| formula | system | method | remark | result |
|---|---|---|---|---|
| HfO2 | recoiling O atom, monoclinic baddeleyite structure, axes a < b < c, β = 99°, bonded to 3 Hf, 192-atom cell at 0 K, kicked along [1 -0.98 0.34], 17° from pointing at a bonded neighbour, on a line that passes 0.6 Å from the Hf atom 2.0 Å ahead, one trajectory after a recoil of 42.8 eV | r2SCAN molecular dynamics | the pseudopotentials are a few % off in the closest collision | t(E_pot,max) 5.7 fs; PKA displacement at the potential energy maximum 1.03 Å; Hf–Hf distance of closest approach in the simulation cell 2.75 Å; minimum Hf–O distance reached in the cell 1.18 Å; O–O distance of closest approach in the simulation cell 1.43 Å |
| amorphous SiO2 with a surface F coverage of 4.1 nm⁻² | etch step (*O)SiF3 + H2O(g) → *OH + SiF3(OH)(g) (H2O breaking the last Si-O back bond; once the site has reacted with 2 HF), at the Si atom initially coordinated to three F at 1.56, 1.57 and 1.57 Å and one O at 1.60 Å, breaking the 1.60 Å bond, 1.45 nm² supercell | r2SCAN+rVV10 | one edge is a state of the slab's back; one patch of a glass that a learned potential made; one site of one small amorphous model; the surface is metastable, as it has a lower form | vacuum-aligned HOMO level of the starting slab -8.70 eV; lowest unoccupied level of the slab relative to the vacuum level before reaction -2.14 eV; vacuum-aligned highest occupied level of the product slab, free of gaseous products -8.48 eV |